Q: What does r²SCAN give for CaMgAg4In2 (space group R-3m)?
A: The volume is 20.2 Å³/atom.

Task: estimate the r²SCAN shifted to the HSE06 gap result for Ca2Nb2O7 (space group C2/m).
Answer: absorption threshold for vertical transitions at α = 1 μm⁻¹ 5.83 eV, calculated absorption onset energy minus bandgap 0.12 eV, absorption threshold for vertical transitions at α = 10 μm⁻¹ 5.89 eV, α at 589 nm (direct transitions only) 0.00 per μm and limiting efficiency of a 0.5-micrometre-thick solar cell based on the direct absorption spectrum 0.0 %

Task: estimate the r²SCAN result for V2RuIr5 (space group Amm2).
Answer: principal EFG component Vzz at the Ru site -3.99 ×10²¹ V/m², EFG asymmetry (Ru) 0.50, Ru quadrupolar coupling magnitude 44.4 MHz and highest ν_NQR(Ru) 12.8 MHz

Task: estimate the r²SCAN+U result for Ca2NiTaO6 (space group P21/m).
Answer: Ta quadrupolar coupling magnitude 730 MHz and highest ν_NQR(Ta) 151 MHz

Q: What does r²SCAN give for YPt5Ge (space group P4/mmm)?
A: The volume is 16.9 Å³/atom.

Task: estimate the r²SCAN result for HfNbAl2 (space group P4/mmm).
Answer: density of states at the Fermi level 0.49 per eV per atom

Task: estimate the r²SCAN result for BaRh3 (space group R-3m).
Answer: ε″ (interband, 3 eV) 13 and ε″ (interband, 5 eV) 6.8

Task: estimate the r²SCAN+rVV10 result for LaTe2 (space group Pma2).
Answer: Drude plasma energy ħΩ_p 1.15 eV, vF,rms 4.13 ×10⁵ m/s, ρ0λ product 177 ×10⁻¹⁶ Ω m², lowest plasma frequency ωp 0.36 eV, Drude plasma energy (maximum over directions) 1.58 eV and resistivity–mean free path product along the best axis 101 ×10⁻¹⁶ Ω m²

Q: What does HSE give for CaY2HfAs4 (space group P2/m)?
A: The calculated bandgap is 0.00 eV.

Task: estimate the r²SCAN+rVV10 shifted to the HSE06 gap result for C16H34Cu2N8O2PtS4 (space group P-1).
Answer: 589 nm refractive index along an indicatrix axis inclined at 35° to b 1.68, 589 nm refractive index for polarization 49° off the c-axis 1.88 and RI at 589 nm (vibration direction 26° from a) 1.90

Task: estimate the r²SCAN result for La2CuGe3 (space group Fmmm).
Answer: hyperbolic bandwidth 0.00 eV and mean imaginary part of the interband dielectric function from 800 to 2500 nm 23

Task: estimate the HSE result for Ce3PuN6 (space group P-1).
Answer: calculated bandgap 1.86 eV

Task: estimate the r²SCAN+rVV10 result for Cs5NbO4F2 (space group Amm2).
Answer: per-atom electron population of the occupied F(2p) states 5.8 and occupied F 2p band center relative to the valence band maximum -1.71 eV

Q: What does r²SCAN give for YIrB4 (space group I4/mmm)?
A: The ε″ (interband, 3 eV) is 12 and the ε″ (interband, 5 eV) is 10.

Q: What does HSE give for coesite (SiO2)?
A: The calculated bandgap is 7.71 eV.
When SiO2 (phase not stated) is measured, the band gap is 9.0 eV (indirect).

Q: What does r²SCAN give for La2PtZn4Ga3 (space group P-4m2)?
A: The Zn–Ga nearest-neighbor distance is 2.47 Å, the Pt–Zn nearest-neighbor distance is 2.54 Å and the La–Zn nearest-neighbor distance is 3.31 Å.